DFT results

| Compound | Case | Method | Remark | Core-level In 3d5/2 binding energy (from the vacuum level of the adsorbate-free surface, calibrated to one measured line) [eV] |
|---|---|---|---|---|
| fluorinated bixbyite In2O3(111), with 3.4 bridging F per nm² | surface In atom (bonded to 4 O and F, and to Cl of the adsorbate; 1.2 Å below the adsorbate-free surface's top heavy atom) beside reacted SiMe3Cl (split into C3H9FSi (with F from the slab, with no bond to the surface) and Cl (on In)), coverage 0.56 per nm² | HSE06 ΔSCF on r²SCAN+rVV10 geometries | its lab check passed, but had no case like this; its calibration, in a metal, may not carry over; other products may be lower | 450.40 |
| clean (110) surface of InP | surface In atom (bonded to 2 P, and to F and N of the adsorbate; 0.5 Å below the adsorbate-free surface's top heavy atom) beside reacted NF3 (split into N (on In and P), 2 × F (on P) and F (on In)), 0.68 nm⁻² coverage | PBEsol ΔSCF on r²SCAN+rVV10 geometries | its lab check passed, but had no case like this; its calibration, in a metal, may not carry over; other products may be lower | 449.22 |